Within PBEsol, ScNbMn2 [P4/mmm] is found to have a DOS within ~0.2 eV of E_F of 1.063 states/eV per atom, a ⟨v_F⟩ of 2.997 10⁵ m/s, a spin polarisation in the vicinity of the Fermi level of -65.17 %, an isotropic shear modulus μ (Hill approximation) of 55.68 GPa, a Young's modulus E in the Hill approximation of 148.6 GPa and an elastic tensor component C11 of 280.9 GPa.
Within r2SCAN, Ca2AuNi2 [No. 71] is found to have a DOS within ~0.2 eV of E_F of 0.473 states/eV per atom, an unscreened plasma energy averaged over polarisation directions of 3.854 eV and a direction-averaged ρλ of 17.39 10⁻¹⁶ Ω m².
Within LDA, TiS2 (titanium disulphide) [No. 186] (+1.6% isotropic strain within the (0001) plane) is found to have a DOS within ~0.2 eV of E_F of 0.248 states/eV per atom, a total energy per atom referenced to zero strain of 4.980 meV atom⁻¹ and a ⟨σ_∥⟩ (tension positive) of 2.818 GPa.
Within TM, La2LuO3 [No. 164] is found to have a DOS within ~0.2 eV of E_F of 0.463 states/eV per atom.
RuRh4Ga5 [No. 123] was studied in LDA (VWN), where its DOS within ~0.2 eV of E_F equals 0.267 states/eV per atom.
TiRu2 [No. 63] was studied in OFR2, where its DOS within ~0.2 eV of E_F equals 1.115 states/eV per atom.
Within TASK, LaY2Sn [No. 123] is found to have a DOS within ~0.2 eV of E_F of 1.142 states/eV per atom.
Within r2SCAN, TiWGe [No. 189] is found to have a DOS within ~0.2 eV of E_F of 0.752 states/eV per atom.
RuN2 [Pnnm] was studied in HSE06, where its DOS within ~0.2 eV of E_F equals 0.235 states/eV per atom.
Within rSCAN, TiNiGe [No. 129] is found to have a DOS within ~0.2 eV of E_F of 0.460 states/eV per atom.
WMoIrCo [No. 47] was studied in HSE06, where its DOS within ~0.2 eV of E_F equals 0.374 states/eV per atom and its ⟨v_F⟩ equals 8.086 10⁵ m/s.
Within GAM, PdNi2Ge4 [R-3m] is found to have a DOS within ~0.2 eV of E_F of 0.352 states/eV per atom.